First-principles data

Within revPBE, TaNb4CN4 in P3m1 is found to have a density of states within about 0.2 eV of the Fermi level of 0.308 states/eV per atom.
tetragonal ordered HgSe$_{0.2}$Te$_{0.8}$ in I4/mmm was studied in WC, where its density of states within about 0.2 eV of the Fermi level equals 0.579 states/eV per atom.
NiAg3Al3 in Cm was studied in DFT (PBEsol), where its density of states within about 0.2 eV of the Fermi level equals 0.237 states/eV per atom.
cubic Ni$_{2}$AgSn in Fm-3m was studied in DFT-LDA, where its density of states within about 0.2 eV of the Fermi level equals 0.540 states/eV per atom and its mean Fermi velocity equals 6.376 10⁵ m/s.
Within r2SCAN meta-GGA, orthorhombic Ba$_{2}$Ir$_{2}$N$_{3}$F$_{3}$ in Fmm2 is found to have a density of states within about 0.2 eV of the Fermi level of 0.364 states/eV per atom.
Within LDA (VWN), Hf2TiC3 in P-3m1 is found to have a density of states within about 0.2 eV of the Fermi level of 0.152 states/eV per atom.
Within vdW-DF, tetragonal ordered W$_{0.6}$Mo$_{0.4}$ in I4/mmm is found to have a density of states within about 0.2 eV of the Fermi level of 0.530 states/eV per atom.
Within vdW-DF, orthorhombic CoFe in Cmmm (+1% uniaxial strain along [001]) is found to have a density of states within about 0.2 eV of the Fermi level of 0.859 states/eV per atom, a mean Fermi velocity of 3.576 10⁵ m/s, a spin polarisation near the Fermi level of -65.95 % and a largest spin moment on one atom of 2.564 μB. In the lab, unstrained Fe0.5Co0.5 (alloy) shows an ordered moment of 2.9 μB (for Fe, neutron diffraction).
Within r2SCAN meta-GGA, hexagonal PdS in P6$_{3}$mc is found to have a density of states within about 0.2 eV of the Fermi level of 0.849 states/eV per atom, a mean Fermi velocity of 4.372 10⁵ m/s, a shear modulus (Hill average) of 6.88 GPa, a Young's modulus (Hill average) of 20.12 GPa, an energy relative to the P42/m structure of 333.0 meV/atom and a Poisson's ratio (Hill average) of 0.462.
Within r2SCAN+rVV10, WS2 in P-3m1 (at 3 GPa) is found to have a density of states within about 0.2 eV of the Fermi level of 0.353 states/eV per atom and a mean Fermi velocity of 4.745 10⁵ m/s.
Within r2SCAN meta-GGA, RuCoPtSi6 in I4mm is found to have a density of states within about 0.2 eV of the Fermi level of 0.393 states/eV per atom.
Within TPSS, InGaAs2 in R-3m (+1.6% biaxial strain in the (0001) plane) is found to have a density of states within about 0.2 eV of the Fermi level of 0.551 states/eV per atom and a mean Fermi velocity of 7.617 10⁵ m/s.
gamma-MoC in P-6m2 was studied in DFT (PBE), where its density of states within about 0.2 eV of the Fermi level equals 0.217 states/eV per atom, its mean Fermi velocity equals 5.512 10⁵ m/s, its shear modulus (Hill average) equals 245.1 GPa, its Young's modulus (Hill average) equals 595.5 GPa, its elastic constant C11 equals 623.8 GPa and its elastic constant C12 equals 201.6 GPa.
trigonal PtPb$_{2}$ in P-3m1 (on the lattice of PtSb2) was studied in r2SCAN+rVV10, where its density of states within about 0.2 eV of the Fermi level equals 0.445 states/eV per atom and its mean Fermi velocity equals 11.93 10⁵ m/s.
orthorhombic Co$_{2}$NiAg in Pmm2 was studied in DFT (PBE), where its density of states within about 0.2 eV of the Fermi level equals 1.122 states/eV per atom, its mean Fermi velocity equals 2.456 10⁵ m/s, its spin polarisation near the Fermi level equals -69.43 % and its largest spin moment on one atom equals 1.761 μB.
orthorhombic CsInHf$_{2}$Se$_{6}$ in Amm2 (at 4 GPa) was studied in LAK, where its density of states within about 0.2 eV of the Fermi level equals 0.137 states/eV per atom.